{"formula": "tetragonal Sc4BiTe2Se", "sg": "I4/mmm", "xc": "DFT-LDA", "remark": "doubtful: it includes the strain energy of another functional's geometry", "ΔH_mix relative to Sc4BiTe3 (I4/mmm) and Sc4BiSe3 (I4/mmm) [meV/atom]": 15.67}